Calculations on Li_i migration in Mo3Si (Pm-3n) with r2SCAN yield a Bader charge on Li in the most stable configuration of 0.75 e, a magnetic moment of Li in the lowest-energy state of 0 μ_B, a relaxation volume in the lowest-energy state of 11.2 Å³, a minimum Li-Mo distance in the ground state of 2.09 Å and a minimum Li-Si distance in the ground state of 2.24 Å.
Calculations on a complex of lithium replacing gallium and sulfur replacing oxygen (Li_Ga–S_O) in beta-Ga2O3 (charge 0, on the Ga site with 4 O at 1.84 to 1.87 Å and the O site with 3 Ga at 1.84 to 1.94 Å, atom: Li with 4 O at 1.81 to 2.34 Å, 1 S at 2.52 Å and 1 Ga at 2.58 Å, part of the defect) with r2SCAN yield a ground-state q_Bader(Li) of 0.85 e.
With r2SCAN, we obtain for vacancy-mediated lithium diffusion in IrAl (Pm-3m) (substituting for Al, as a complex with a vacant Al site) a Bader charge on Li in the most stable configuration of 0.85 e, a magnetic moment of Li in the lowest-energy state of 0 μ_B, a relaxation volume in the lowest-energy state of -10.5 Å³, a minimum Li-Ir distance in the ground state of 2.60 Å and a minimum Li-Al distance in the ground state of 2.92 Å.
Calculations on interstitially incorporated Li in amorphous HfO2 (defect charge +1, energetically preferred site of each cell, arithmetic mean over cells) with r2SCAN (remark: a learned potential made the glass) yield a Bader charge on the Li atom of 0.89 e and a M_tot of 0.0 μ_B.